Computed values

Mg3N4SnSr [Cm, monoclinic], +2.25% biaxial strain in the (001) plane | SevenNet-0 (machine-learned potential) | volume per atom 14.9 Å3/atom